Computed values

O2 on the oxygen-covered (111) face of platinum (+2% applied strain, 3/8 monolayer, adsorbed O at a distance from the pair) by BEEF-vdW (Quantum ESPRESSO) -> Ea for O2 dissociation 0.22 eV, O2 dissociative chemisorption energy -0.92 eV, work function before O2 adsorption 6.23 eV
sample 13 of silicon contacted by amorphous Ti0.50Si0.50 with the Si atom at site 2 of plane 1 (adjacent to 2 Ti and 3 Si) replaced by Se by HSE06 + spin-orbit coupling -> E_seg relative to the bulk -1.52 eV, electron Schottky barrier shift ΔφBn -0.170 eV
O* on Pt_ML/Ir(111) after O2 exposure (3 L, T = 400 K) by kinetic Monte Carlo on r²SCAN (VASP) -> θO 0.00 ML
a Σ3 twist (110) grain boundary in Mo with N in hole 1 by r²SCAN (our DFT code, on a learned potential's structure, mesh ang: 32) -> segregation energy normalized by the number of defects -0.63 eV
Ga impurity occupying Si site 3 in layer 2 of an amorphous Ti0.50(Si,Ge)0.50 contact to Si0.5Ge0.5 (2 Ge and 2 Si neighbors, wide sample 6) by HSE06 (VASP, unrelaxed, spin: True) -> E_seg relative to the bulk -0.43 eV, electron Schottky barrier shift ΔφBn 0.262 eV
Si hopping along Si²⁺-O-Si³⁺ at a Si(110)/SiO2 interface, model C (across 28: Si-O-Si 144°) at +3.2% strain by HSE06 (VASP, on relaxed structures, arrangements: 3, test path: True) -> E_mig 2.37 eV
Σ11(332) molybdenum grain boundary with the atom at its largest-volume site removed by r²SCAN (VASP, on a learned potential's structure, cutoff ev: 450, mesh ang: 32, semicore: True) -> segregation energy normalized by the number of defects -3.03 eV
O atom jumping along Si(0)–Si(III)–O in Si(111)/SiO2 interface model E (entry 50, d(Si–Si) = 2.34 Å, ∠Si–O–Si = 136°) by HSE06 -> formation energy with the atom's chemical potential taken in crystalline Si -0.77 eV
O/Ni(111) by r²SCAN (VASP, four layers) -> O adsorption energy at 1/4 ML coverage -2.59 eV, work function shift at 1/4 ML coverage 0.94 eV
interfacial Si migration in Si(110)/SiO2 (model G, entry 55, route Si(0)-C-O, C-substituted Si(+1) site, Si-Si = 2.34 Å, Si-O-Si = 150 deg, strain = +1.0%) by r²SCAN (VASP, on a learned potential's structure, mesh: 2) -> formation energy with the atom's chemical potential taken in crystalline Si 2.72 eV
(10-13) grain boundary in ruthenium doped interstitially with oxygen at position 1 by r²SCAN (CP2K, on a learned potential's structure, mesh ang: 28, transmission mesh ang: 130) -> specific GB resistivity γ 0.474 fΩ m²
Σ5 (100) twist grain boundary in Cu (structure 2) by r²SCAN -> γGB 1.035 J/m², GB expansion eGB 0.430 Å, specific GB resistivity γ 0.186 fΩ m²
Σ = 5 (310) boundary in molybdenum containing oxygen in interstitial void 3 by r²SCAN -> segregation energy normalized by the number of defects -2.23 eV, γGB -0.44 J/m², GB expansion eGB 0.603 Å, specific GB resistivity γ 1.223 fΩ m²
Si0.5Ge0.5/amorphous Ti0.50(Si,Ge)0.50 interface (sample 13) with Sn in place of Si at site 1 of layer 3 (neighboring atoms: 1 Ge and 3 Si) by r²SCAN (our DFT code, on VASP's structure) -> E_seg relative to the bulk 0.05 eV, electron Schottky barrier shift ΔφBn 0.058 eV
HF + F3Si-OH reaction by CCSD(T) at the basis limit -> Ea 0.856 eV, energy change of the reaction -0.317 eV
B for Si in the film (site 8, with 7 Ti and 1 Si as neighbours) at a contact of amorphous Ti0.50Si0.50 on Si, sample 1 by HSE06 (our DFT code, unrelaxed, k points: 2) -> E_seg relative to the bulk -1.45 eV, electron Schottky barrier shift ΔφBn 0.027 eV
a-Ti0.33Si0.67/Si contact sample #1 with Si-site C in the film (site #12, neighbors 4 × Ti, 4 × Si) by r²SCAN -> dopant-induced volume change -7.40 Å3, E_res after dopant removal 0.00087 eV, abs(ΔV) remaining after removal of the dopant 0.22 Å3
Si0.5Ge0.5/amorphous Ti0.33(Si,Ge)0.67 interface (sample 4) with S in place of Si at site 1 of layer 2 (neighboring atoms: 1 Ge and 3 Si) by HSE06 + spin-orbit coupling -> E_seg relative to the bulk -1.64 eV, electron Schottky barrier shift ΔφBn 0.002 eV
H migration along P–Si⁴⁺–O (P substituting for O) in amorphous SiO2 (model E, around site 31, Si–O–Si angles 120° and 120°) by r²SCAN (VASP, relaxed, force limit: 0.02, test path: True) -> E_mig 2.49 eV
O on Fe(110) under +8% strain by the mean of r²SCAN and BEEF-vdW -> O adsorption energy at 1/4 ML coverage -3.55 eV, oxygen adsorption energy for the coverage step from 1/4 to 1/2 ML -2.60 eV, adsorption energy of oxygen on increasing the coverage from 1/2 to 1 ML -1.61 eV, work function shift at 1/4 ML coverage 0.60 eV, ν(O–surface) at 1/4 ML coverage 445 cm⁻¹, ΔE_swap of the top two layers with O adsorbed 0.00 eV atom⁻¹
Si0.5Ge0.5/amorphous Ti0.33(Si,Ge)0.67 interface (sample 2) with As in place of Si at site 1 of layer 1 (neighboring atoms: 2 Ge and 2 Si) by a tunnelling model on HSE06 + spin-orbit coupling -> log₁₀ of contact resistivity ρc in Ω-cm² -8.85
P hopping along Ge(for Si¹⁺)-O-Si⁴⁺ at a Si(111)/SiO2 interface, model A (across 35: Si-O-Si 151°) by HSE06 (CP2K, on relaxed structures, mesh: 1, spin orbit: False) -> formation energy with the atom's chemical potential taken in crystalline Si 1.49 eV
Σ = 11 (332) boundary in copper with sulfur segregated to the large-volume substitutional site by PET-MAD (a learned potential) -> segregation energy normalized by the number of defects -0.12 eV, γGB 0.71 J/m², GB expansion eGB 0.772 Å
sample 11 of silicon contacted by amorphous Ti0.50Si0.50 with the Si atom at site 3 of plane 1 (adjacent to 6 Ti and 2 Si) replaced by S by r²SCAN (VASP, unrelaxed, k points: 4) -> E_seg relative to the bulk -1.81 eV, electron Schottky barrier shift ΔφBn -0.027 eV
As hopping along O-Si⁴⁺-O at a Si(111)/SiO2 interface, model A (around 8: Si-O-Si 131° and 117°) by HSE06 (VASP, on relaxed structures, arrangements: 3) -> formation energy with the atom's chemical potential taken in crystalline Si 3.78 eV
O on Ir(111) under +1.3% strain by HSE06 (VASP, free layers: 2, layers: 4) -> O adsorption energy at 1/4 ML coverage -1.86 eV, work function shift at 1/4 ML coverage 0.25 eV
O–Sn_Si–O hop of Si at Si(110)/SiO2 (model D, site 18, Sn at the Si⁴⁺ position, θ(Si–O–Si) = 130°, 127°) by r²SCAN (CP2K, relaxed, arrangements: 2, basis: DZVP, force limit: 0.025, mesh: 1, spin orbit: False) -> energy difference for the hop (final minus initial) 0.360 eV
oxygen adsorbed on a single atomic layer of molybdenum on technetium (0001) by the mean of r²SCAN and BEEF-vdW -> O adsorption energy at 1/4 ML coverage -4.37 eV, ν(O–surface) at 1/4 ML coverage 523 cm⁻¹, ΔE_swap of the top two layers with O adsorbed 0.25 eV atom⁻¹
In_Ge substitutional defect with 1 Ti, 1 Ge and 3 Si nearest neighbors at site 4 in plane 3 of Si0.5Ge0.5/a-Ti0.33(Si,Ge)0.67 interface sample 4 by HSE06 + spin-orbit coupling -> E_seg relative to the bulk -0.76 eV, electron Schottky barrier shift ΔφBn 0.470 eV
oxygen on a monolayer of Cu on Ru(0001) at +3% strain by RPA (GPAW) -> adsorption energy of oxygen on increasing the coverage from 1/2 to 1 ML 0.38 eV
Σ = 5 (310) tungsten grain boundary with sulfur segregated to the tight substitutional site by r²SCAN -> segregation energy normalized by the number of defects -3.45 eV, γGB -1.09 J/m², GB expansion eGB 1.08 Å
B hopping along Si²⁺-O-Si³⁺ at a Si(001)/SiO2 interface, model B (across 24: Si-O-Si 152°) with charge +1 by PET-MAD (a learned potential) -> E_mig 0.77 eV